Computed values

| compound | space group | system | functional | remark | result |
|---|---|---|---|---|---|
| Fe<sub>9</sub>O<sub>11</sub>(OH)<sub>4</sub>Br | P1 | - | r2SCAN+U+rVV10 | - | bulk modulus 64 GPa |
| K3Ni2SbO6 | C2/m | - | r2SCAN+rVV10 | - | formation energy -1.60 eV per atom |
| Fe<sub>4</sub>Al<sub>2</sub>GeSi | P4/mmm | - | DFT-r2SCAN | - | formation energy -0.10 eV per atom |
| MnZrSe<sub>3</sub> | R3c | - | r2SCAN+rVV10 | - | net magnetic moment 0.00 μB per atom |
| MgBeS<sub>2</sub> | P3m1 | - | r2SCAN+rVV10 | - | formation energy -1.29 eV per atom |
| hexagonal beta-copper(I) thiocyanate | - | - | DFT-r2SCAN | - | shear modulus 16 GPa; Young's modulus 45 GPa |
| Y<sub>2</sub>MgMoO<sub>6</sub> | Pmmn | - | r2SCAN+U | - | density 4.96 g/cm³; energy above competing phases 100 meV/atom |
| Sc<sub>2</sub>CHF | P3m1 | - | r2SCAN+rVV10 | - | volume 11.4 Å³ per atom |
| aluminum antimonate (AlSbO<sub>4</sub>) | P-42<sub>1</sub>m | - | DFT-HSE06 | - | calculated least direct gap 3.66 eV |
| InGaRu<sub>2</sub>O<sub>6</sub> | R32 | - | DFT-r2SCAN | - | formation energy -1.36 eV per atom |
| As<sub>2</sub>TeS<sub>2</sub>(0 0 1) surface | Cc | - | r2SCAN+rVV10 | - | surface energy 0.22 J/m² |
| boron monoxide (BO) | Pnnm | - | diffusion Monte Carlo on cohesion (with LDA's fixed nodes, against r2SCAN+rVV10) | - | correction by diffusion Monte Carlo to the cohesive energy -0.16 eV per atom |
| CuMgGe<sub>3</sub>N<sub>5</sub> | P2<sub>1</sub>/c | - | DFT-r2SCAN | - | calculated least direct gap 1.30 eV |
| TiSi<sub>2</sub>O<sub>5</sub> | P1 | - | r2SCAN+U | - | calculated band gap 0.83 eV |
| nickel trifluoride (NiF<sub>3</sub>) | C2/c | - | r2SCAN+U | - | lead of the best altermagnetic order over the best other -434.4 meV per magnetic atom |
| MoCu<sub>6</sub> | P3 | - | DFT-r2SCAN | - | calculated band gap 0.00 eV |
| In<sub>3</sub>GaBi<sub>4</sub> | P-43m | - | r2SCAN+rVV10 | - | shear modulus 18 GPa; Young's modulus 47 GPa |
| TbZrVO<sub>6</sub> | P-1 | - | DFT-r2SCAN | 4f levels left out | calculated band gap 2.85 eV |
| Mg2TaO4 | P1 | no spin | DFT-r2SCAN | - | formation energy -2.91 eV per atom |
| Cr<sub>7</sub>Ge | Im-3m | - | DFT-r2SCAN | - | formation energy 0.02 eV per atom |
| Cu<sub>2</sub>GaAl<sub>3</sub>P<sub>2</sub>Se<sub>4</sub> | C2 | - | r2SCAN+rVV10 | - | formation energy -0.68 eV per atom |
| BaNdV<sub>2</sub>O<sub>6</sub>(1 0 1) surface | P4/mmm | - | DFT-r2SCAN | - | surface energy 1.18 J/m² |
| Fe<sub>3</sub>Rh<sub>4</sub>In | Im-3m | - | DFT-r2SCAN | - | bulk modulus 202 GPa |
| TiRuS<sub>3</sub> | P2<sub>1</sub>/c | - | r2SCAN+rVV10 | - | density 4.92 g/cm³; energy above competing phases 79 meV/atom; cohesive energy 5.26 eV/atom; states at Fermi level 0.05 per eV per atom |